DFT results

Task: estimate the r2SCAN molecular dynamics result for one impact of a neutral 35 eV Ar atom on rearranged configuration of F- and NH-bearing amorphous Si$_3$N$_4$ (straight down the normal, aimed 1.77 Å off the H atom sitting 0.7 Å above the top and 1.30 Å off the N atom at the top, slab at 0 K, depth measured downward from the host's highest atom, negative above) (remark: one trajectory, not a mean; a learned potential made the glass).
Answer: E$_{kin}$ of the slab at 246.6 fs 8.93 eV and E$_{kin}$ of the slab at 327.3 fs 10.04 eV